Task: estimate the LC-ωPBE-D3(BJ)/SMD//B3LYP-D4 with no outer waters result for the displacement of 3 H2O from [Cd(H2O)7]²⁺(aq) by C2H8N2(aq) to form [Cd(C2H8N2)(H2O)4]²⁺(aq) (ligand, in any protonation state: ethylenediamine) (remark: the same calculation in ωB97M-V/SMD missed its lab check; the method's mean absolute error on like measurements is 8.8 log units).
Answer: common logarithm of the equilibrium binding constant at 25 °C 15.0

Task: estimate the ωB97M-V/SMD//B3LYP-D4 with 12 explicit outer waters result for the aqueous equilibrium [Cu(H2O)4]⁺ + S2O3²⁻ ⇌ [Cu(S2O3)(H2O)3]⁻ + H2O (ligand, in any protonation state: thiosulfate) (remark: this method missed its lab check; the method's mean absolute error on like measurements is 1.8 log units).
Answer: common logarithm of the equilibrium binding constant at 25 °C 10.4 and Δ_rG° at 25 °C -59.6 kJ/mol